DFT results

the reaction Si2Cl6* → 2 SiCl3* on Ni/Si-terminated NiSi(111) precovered with 2.6 Si per nm², 1.16 nm² cell by RPBE//rev-vdW-DF2 (remark: only an estimate, as no saddle converged; the reactant is unbound in this method, so this means little) => activation barrier from the adsorbed reactant 1.57 eV
the reaction CH3NH* → CH3* + NH* on Ni-terminated δ-Ni2Si(100) (axes b < a < c) by optB88-vdW//rev-vdW-DF2 (remark: the same calculation in rev-vdW-DF2 missed its lab check) => activation barrier from the adsorbed reactant 1.72 eV
reaction Mo(NH)* → Mo* + NH* on Mo/N-terminated β-Mo2N(001) by RPBE//rev-vdW-DF2 (remark: the program warned about an electronic state; the saddle has no imaginary mode on a rigid slab; the barrier may be too low, as DFT didn't follow the whole path) => activation barrier from the adsorbed reactant 1.08 eV
reaction Al(CH3)2(Cp)* → Al(CH3)(Cp)* + CH3* on Al-terminated θ-CuAl2(001) by r2SCAN+rVV10//rev-vdW-DF2 (remark: the same calculation in rev-vdW-DF2 missed its lab check) => activation barrier from the adsorbed reactant 0.21 eV, energy of the transition state relative to the gas-phase reactant -1.01 eV
decomposition of surface-bound CO to atomic C and O on the silicon-terminated (110) facet of Mo$_{5}$Si$_{3}$ by rev-vdW-DF2 (remark: this method missed its lab check; the surface itself rearranges; a much lower path may exist) => activation barrier from the adsorbed reactant 1.95 eV, energy of the transition state relative to the gas-phase reactant 0.32 eV
elementary step AlHI* + * → AlH* + I* on Cu(111) by RPBE//rev-vdW-DF2 (remark: an adsorbate has partly split) => activation barrier from the adsorbed reactant 0.03 eV
Ni(PF$_{3}$)$_{3}$* fragmentation step giving Ni(PF$_{3}$)$_{2}$* + PF$_{3}$* on a NiAl(110) slab with an Al/Ni mixed termination by rev-vdW-DF2 (remark: this method missed its lab check; an earlier saddle may be higher) => activation barrier from the adsorbed reactant 0.22 eV
elementary step BHBr$_{2}$* + * → BBr$_{2}$* + H* on W(110) by optB88-vdW//rev-vdW-DF2 (remark: the same calculation in rev-vdW-DF2 missed its lab check) => activation barrier from the adsorbed reactant 0.52 eV, energy of the transition state relative to the gas-phase reactant -2.17 eV
splitting of surface-bound HF into adsorbed fluorine and hydrogen atoms on Mo(111) by optB88-vdW//rev-vdW-DF2 (remark: the same calculation in rev-vdW-DF2 missed its lab check) => activation barrier from the adsorbed reactant 0.10 eV, energy of the transition state relative to the gas-phase reactant -0.43 eV
CH$_{3}$C(C)C(C)(CH$_{3}$)O* → CH$_{3}$C(C)C(CH$_{3}$)O* + C* on Ru(0001) by RPBE//rev-vdW-DF2 => activation barrier from the adsorbed reactant 0.74 eV
CH$_{2}$OH* → CHOH* + H* on Al/Rh-terminated RhAl(110) by r2SCAN+rVV10//rev-vdW-DF2 (remark: the same calculation in rev-vdW-DF2 missed its lab check) => activation barrier from the adsorbed reactant 0.63 eV
reaction RuF4* → RuF3* + F* on Al-terminated RuAl(100) precovered with 5.6 CH3 per nm², 1.07 nm² of surface per periodic cell by r2SCAN+rVV10//rev-vdW-DF2 (remark: the same calculation in rev-vdW-DF2 missed its lab check on clean surfaces' barriers; the layer rearranges into a higher form than its reference, and a lower one may exist) => activation barrier from the adsorbed reactant 0.77 eV, reverse activation barrier from the separately adsorbed products 1.95 eV, energy of the transition state less that on the clean surface, both relative to the gas 1.28 eV
elementary step CH$_{3}$CH$_{2}$NHCH$_{3}$* + * → CH$_{3}$CHNHCH$_{3}$* + H* on Rh(111) by RPBE//rev-vdW-DF2 => activation barrier from the adsorbed reactant 0.76 eV, energy of the transition state relative to the gas-phase reactant 0.50 eV
reaction CH* → C* + H* on Al/Sc-terminated Al3Sc(111) precovered with 13.8 Al per nm², 1.16 nm² of surface per periodic cell by r2SCAN+rVV10//rev-vdW-DF2 (remark: the same calculation in rev-vdW-DF2 missed its lab check on clean surfaces' barriers) => activation barrier from the adsorbed reactant 1.63 eV, reverse activation barrier from the separately adsorbed products 0.85 eV, energy of the transition state less that on the clean surface, both relative to the gas -0.62 eV
N(CH$_{3}$)$_{2}$ transfer from adsorbed Al(N(CH$_{3}$)$_{2}$)3 to the Al/Ir-terminated IrAl(110) surface to leave adsorbed Al(N(CH$_{3}$)$_{2}$)2 by r2SCAN+rVV10//rev-vdW-DF2 (remark: the same calculation in rev-vdW-DF2 missed its lab check) => activation barrier from the adsorbed reactant 0.60 eV, energy of the transition state relative to the gas-phase reactant -2.58 eV
reaction CH3OH* → CH3* + OH* on Ir(111) precovered with 1.9 (EtCp) per nm², 1.61 nm² of surface per periodic cell by RPBE//rev-vdW-DF2 (remark: the reactant is unbound in this method, so this means little) => activation barrier from the adsorbed reactant 2.33 eV
splitting of surface-bound Ta(NH$_{2}$)Br into surface-bound TaBr and NH$_{2}$ on the nitrogen-terminated (10$\bar{1}$1) face of the epsilon phase of TaN by optB88-vdW//rev-vdW-DF2 (remark: the same calculation in rev-vdW-DF2 missed its lab check) => activation barrier from the adsorbed reactant 0.67 eV
reaction TaCp2* → Ta(cyclo[CCHCHCHCH])(Cp)* + H* on Si-terminated TaSi2(10-12) by RPBE//rev-vdW-DF2 (remark: the surface itself rearranges) => activation barrier from the adsorbed reactant 0.55 eV
the reaction Ti(CH3CH(CH3)O)4* → Ti(CH3CH(CH3)O)3(CH3C(CH3)O)* + H* on Si-terminated C54-TiSi2(111) by optB88-vdW//rev-vdW-DF2 (remark: the same calculation in rev-vdW-DF2 missed its lab check; DFT didn't follow the whole path) => activation barrier from the adsorbed reactant 1.12 eV, energy of the transition state relative to the gas-phase reactant -0.95 eV
reaction MoHCp2* → MoCp2* + H* on Si-terminated Mo3Si(110) by r2SCAN+rVV10//rev-vdW-DF2 (remark: the same calculation in rev-vdW-DF2 missed its lab check) => activation barrier from the adsorbed reactant 0.64 eV
reaction RuCp2* → Ru(cyclo[CCHCHCHCH])(Cp)* + H* on Ru/Si-terminated CsCl-type RuSi(110) by r2SCAN+rVV10//rev-vdW-DF2 (remark: the same calculation in rev-vdW-DF2 missed its lab check; the barrier may be too low, as DFT didn't follow the whole path) => activation barrier from the adsorbed reactant 0.37 eV, energy of the transition state relative to the gas-phase reactant -0.37 eV
the reaction Ti(NH)I* → TiNI* + H* on N/Ti-terminated TiN(100) by optB88-vdW//rev-vdW-DF2 (remark: the same calculation in rev-vdW-DF2 missed its lab check; the barrier may be too low, as DFT didn't follow the whole path) => activation barrier from the adsorbed reactant 0.92 eV
CH$_{3}$CHCHC* → CH$_{3}$CCHC* + H* on Co/Si-terminated CoSi(100) by optB88-vdW//rev-vdW-DF2 (remark: the same calculation in rev-vdW-DF2 missed its lab check) => activation barrier from the adsorbed reactant 0.81 eV
reaction CoCl* → Co* + Cl* on Si-terminated CoSi2(111) precovered with 2.7 Co per nm², 1.12 nm² of surface per periodic cell by rev-vdW-DF2 (remark: this method missed its lab check on clean surfaces' barriers; the program warned about an electronic state) => activation barrier from the adsorbed reactant 0.12 eV, reverse activation barrier from the separately adsorbed products 0.05 eV, energy of the transition state less that on the clean surface, both relative to the gas -0.21 eV
CH$_{3}$CH$_{2}$CH$_{2}$C* → CH$_{3}$CH$_{2}$CHC* + H* on Si-terminated TiSi(210) (b < c < a) by optB88-vdW//rev-vdW-DF2 (remark: the same calculation in rev-vdW-DF2 missed its lab check) => activation barrier from the adsorbed reactant 0.64 eV
the reaction cyclo[C(CH3)(SiCl2)CHCHCHCH]* → (MeCp)* + SiCl2* on Si-terminated PtSi(011) (axes b < a < c) by rev-vdW-DF2 (remark: this method missed its lab check; a much lower path may exist) => activation barrier from the adsorbed reactant 1.48 eV
splitting of AlH(CH$_{3}$)$_{2}$Br* into AlH(CH$_{3}$)Br* and CH$_{3}$* on Al-terminated γ-TiAl(110) by RPBE//rev-vdW-DF2 (remark: a bond is so stretched that an adsorbate may be little more than its pieces; further bonds break past the saddle) => activation barrier from the adsorbed reactant 0.30 eV
the reaction CH2NH2* → CHNH2* + H* on Si-terminated hexagonal MoSi2(10-11) by optB88-vdW//rev-vdW-DF2 (remark: the same calculation in rev-vdW-DF2 missed its lab check; the surface itself rearranges) => activation barrier from the adsorbed reactant 0.89 eV
surface reaction SiH$_{3}$F* → SiH$_{2}$F* + H* on the Si-terminated IrSi(011) surface (axes b < a < c) by RPBE//rev-vdW-DF2 (remark: it probably has a faster way to split; DFT didn't follow the whole path; the saddle is mainly another motion than the bond's breaking; the reactant is unbound in this method, so this means little) => activation barrier from the adsorbed reactant 0.02 eV
the reaction Al(N(CH3)2)2(CH3)* → Al(N(CH3)2)2* + CH3* on Al-terminated Al3Ta(110) by optB88-vdW//rev-vdW-DF2 (remark: the same calculation in rev-vdW-DF2 missed its lab check) => activation barrier from the adsorbed reactant 1.18 eV, energy of the transition state relative to the gas-phase reactant -1.72 eV